GW (G0W0@r2SCAN) predicts that trigonal Hg$_{2}$Mg$_{4}$SeTe$_{5}$ (P3m1, #156) (uniaxial strain ε = +1.6% along [11$\bar{2}$0]) has a calculated bandgap of 0.7 eV.
LDA gives orthorhombic F (Cmce, #64) (at a pressure of 1 GPa) a volume per atom of 11 Å³ per atom.
PBEsol predicts that hexagonal LuNbN$_{2}$ (P6$_{3}$/mmc, #194) has a minimum optical phonon frequency ω$_{min}$ at the Γ point (imaginary modes negative) of 87.48 cm⁻¹.
WC gives GaRhF6 (R-3) (on the lattice of InRhF6) a calculated bandgap of 1.1 eV.
PET-MAD-S 1.6 (machine-learned potential) predicts that rhombohedral SrPbSe$_{2}$ (R$\bar{3}$m, #166) has a bulk modulus B of 47 GPa.
PET-OMat-S (machine-learned potential) predicts that orthorhombic Y$_{2}$IrSi (Amm2, #38) has a volume per atom of 22 Å³ per atom.
HSE06+D3 predicts that orthorhombic IBr (Cmcm, #63) (at the lattice parameters of ICl) has a mean distance to the closest neighbouring atom of 2.683 angstrom and a mean distance between the bromine site and the 2 closest atoms of 2.683 angstrom.
PBEsol predicts that tetragonal ScZr$_{2}$NbO$_{8}$ (I$\bar{4}$, #82) has a stiffness matrix element C44 of 18.39 GPa.
PBEsol predicts that RbNa2AgO2 (Pnnm) has a calculated bandgap of 1.8 eV.
PBEsol predicts that rhombohedral SbTlF$_{6}$ (R$\bar{3}$, #148) (remark: doubtful) has a lattice parameter a of 6.357 angstrom.
vdW-DF2 gives trigonal CaSn$_{2}$ (P$\bar{3}$m1, #164) a polycrystalline shear modulus in the Voigt-Reuss-Hill approximation of 15.89 GPa, a polycrystalline Young's modulus (Hill) of 40.70 GPa, a stiffness matrix element C11 of 59.24 GPa, a stiffness matrix element C12 of 22.06 GPa, a stiffness matrix element C13 of 20.00 GPa and a stiffness matrix element C33 of 41.01 GPa.
DSH gives orthorhombic CaMgS$_{2}$ (Cmcm, #63) a calculated bandgap of 4.7 eV.
PBEsol gives cubic Li$_{3}$Te (Pm$\bar{3}$m, #221) a volume per atom of 18 Å³ per atom.
BLYP+D3(BJ) gives tetragonal CdSiN$_{2}$ (I$\bar{4}$2d, #122) (at a pressure of 8 GPa) a volume per atom of 12 Å³ per atom.
PBEsol gives trigonal RuMo$_{3}$C$_{2}$N$_{2}$ (P$\bar{3}$m1, #164) a bulk modulus B of 377 GPa.
PBEsol predicts that cubic Ba$_{2}$ScHfO$_{6}$ (Fm$\bar{3}$m, #225) has a mean density of states in a window of roughly ±0.2 eV centred on E$_{F}$ of 0.716 states/eV per atom, a polycrystalline shear modulus in the Voigt-Reuss-Hill approximation of 80.55 GPa, a polycrystalline Young's modulus (Hill) of 204.1 GPa, a stiffness matrix element C11 of 283.8 GPa, a stiffness matrix element C12 of 76.72 GPa and a stiffness matrix element C44 of 68.03 GPa.
PBEsol+SOC predicts that hexagonal Gd$_{2}$O$_{3}$ (P$\bar{3}$m1, #164) (shear strain of +1.12% between the [1$\bar{1}$00] and [0001] directions) has a maximum site-projected spin moment of 6.736 μ_B and a maximum magnitude of the site-projected orbital moment of 0.016 μ_B.
HSE06 gives tetragonal Mg$_{2}$Sc$_{2}$Ni (I4/mmm, #139) (+1% isotropic strain within the (001) plane) a volume per atom of 20 Å³ per atom.
PBEsol gives Sr3CaO8 (P2) a transverse acoustic velocity v$_{T}$ in polycrystalline form of 2.881 km s⁻¹ and an elastic Debye temperature θ$_{D}$ of 396.4 K.
BEEF-vdW gives rhombohedral Mg$_{2}$CdZn$_{2}$O$_{5}$ (R$\bar{3}$m, #166) (uniaxial strain ε = +1.5% along [1$\bar{1}$00]) a calculated bandgap of 1.4 eV.
r2SCAN predicts that hexagonal SrPdSb (P6$_{3}$/mmc, #194) has a mean density of states in a window of roughly ±0.2 eV centred on E$_{F}$ of 0.739 states/eV per atom.
PBEsol+DMFT gives half-Heusler TiPtGe (uniaxial strain ε = -0.75% along [110]) a calculated bandgap of 0.8 eV.
PBEsol gives tetragonal Li$_{2}$LaAlO$_{4}$ (I$\bar{4}$2m, #121) an elastic Debye temperature θ$_{D}$ of 517.8 K.
WC+SOC predicts that L12 Pt$_{3}$Ag (Pm$\bar{3}$m, #221) (uniaxial strain ε = +1% along [110]) (remark: doubtful) has a mean density of states in a window of roughly ±0.2 eV centred on E$_{F}$ of 0.992 states/eV per atom.
PET-OMAD-S+D3(BJ) (machine-learned potential) gives tetragonal AgIn$_{3}$Sb$_{2}$Te$_{2}$ (P$\bar{4}$m2, #115) (remark: without LO-TO splitting) a highest Γ-point phonon frequency of 188 cm⁻¹.
PBEsol predicts that tetragonal Nb$_{2}$CoIr (P4/mmm, #123) has a mean density of states in a window of roughly ±0.4 eV centred on E$_{F}$ of 0.975 states/eV per atom, a frequency of the highest optical mode at Γ in the computed cell of 272.6 cm⁻¹ and a mixing enthalpy with respect to P4/mmm NbIr and P4/mmm NbCo of 7.586 meV atom⁻¹.
PBEsol gives orthorhombic Ba$_{4}$TeSeH$_{4}$ (Cmmm, #65) a transverse acoustic velocity v$_{T}$ in polycrystalline form of 1.835 km s⁻¹ and an elastic Debye temperature θ$_{D}$ of 209.9 K.
PBEsol+D3 predicts that rhombohedral CsRb$_{2}$Au$_{3}$As$_{2}$ (R$\bar{3}$m, #166) (remark: doubtful) has a m$_{e}$* of 0.35 m_0.
r2SCAN gives hexagonal Ti$_{4}$GaN$_{2}$S (P$\bar{6}$m2, #187) a phonon-limited basal-plane resistivity at 300 K of 25.83 μΩ·cm, a ρ$_{c}$ (phonon-limited, 300 K) of 79.88 μΩ·cm, an electron-phonon coupling constant λ of 0.470 and an electron mean free path at 300 K of 4.384 nm.
DD-PBE0 gives orthorhombic PSF$_{3}$ (Pmn2$_{1}$, #31) a calculated smallest direct gap of 8.909 eV.
BEEF-vdW predicts that hexagonal VSe$_{2}$ (P6$_{3}$/mmc, #194) (at the lattice parameters of VS$_{2}$) (remark: without LO-TO splitting) has a highest Γ-point phonon frequency of 362 cm⁻¹.
r2SCAN+SOC gives rhombohedral In$_{4}$PSb$_{3}$ (R3m, #160) a mean density of states in a window of roughly ±0.2 eV centred on E$_{F}$ of 0.029 states/eV per atom.